formula, symmetry, system, functional, remark, result
orthorhombic ReS8WZr2, Pmm2, +4.5% shear strain between [100] and [001], vdW-DF3-opt2, -, calculated band gap 0.00 eV
PdPtNi2Ge2, P4mm, -, r2SCAN+rVV10, doubtful: it includes the strain energy of another functional's geometry, formation energy -0.43 eV per atom
O, P41212, -, DFT-LDA, -, calculated band gap 0.17 eV
rhombohedral O3PbSn, R-3c, -, hybrid DFT (HSE06), -, onset of strong absorption (10 per μm) 4.533 eV; reflectance at 589 nm 15.51 %; refractive index at 589 nm 2.299; extinction coefficient at 589 nm 0.000; refractive index at 193 nm 2.944; extinction coefficient at 193 nm 1.430
cubic Co2Ni, Fd-3m, on the lattice of RhCo2, DFT-LDA, -, density of states within about 0.2 eV of the Fermi level 1.660 states/eV per atom; spin polarisation near the Fermi level -77.08 %; largest spin moment on one atom 1.733 μB
hexagonal CPbY2, P63/mmc, -, DFT (r2SCAN), -, density 7.176 g/cm³; mean distance to the nearest neighbour 2.716 Å; lattice constant a 3.655 Å; lattice constant c 15.88 Å; mean distance from the Pb site to its 12 nearest neighbours 3.517 Å
hexagonal Al2Cu3Ti, P63/mmc, -, EAM (force field), doubtful: it relaxed to a cell whose proportions differ from the given one's by over 8%, lowest optical phonon at the zone centre (negative if imaginary) -71.59 cm⁻¹
tetragonal GeHf2O8Sn, I-4m2, +1.5% shear strain between [110] and [001], PET-OMAD-S+D3(BJ) (machine-learned potential), -, energy relative to the unstrained cell 0.572 meV/atom; shear stress 1.032 GPa
cubic GeNSc3, Pm-3m, at 3 GPa, DFT-LDA, -, density of states within about 0.2 eV of the Fermi level 0.527 states/eV per atom
CdHfN2, P3m1, -, PET-OMAD-S+D3(BJ) (machine-learned potential), -, formation energy -0.96 eV per atom
orthorhombic Al4As4GaSb, Imm2, -, DFT (PBEsol), -, volume 24.0 Å³ per atom
monoclinic S4Se4SiSn3, P2/m, -0.75% biaxial strain in the (100) plane, r2SCAN+D3(BJ), -, "hole mass (harmonic mean over directions) 0.476 m_e; energy relative to the unstrained cell 1.434 meV/atom; mean in-plane stress, positive in tension -1.249 GPa"
trigonal CoPd2Si4Ti2, P-3m1, -, DFT-LDA, -, density of states within about 0.2 eV of the Fermi level 0.580 states/eV per atom
rhombohedral BaGe7P12, R-3, -2% biaxial strain in the (0001) plane, DFT (r2SCAN), -, strain normal to the (0001) plane 0.954 %
cubic perovskite O3SrTa, -, "+4.5% biaxial strain in the (110) plane, other dimensions held", DFT (r2SCAN), -, mean distance to the nearest neighbour 2.228 Å; shortest distance from Ta to its first shell of neighbours 2.062 Å; longest distance from Ta to its first shell of neighbours 2.107 Å
hexagonal AlIrY, P-62m, -, optPBE-vdW, doubtful: it includes the strain energy of another functional's geometry, formation energy -0.97 eV per atom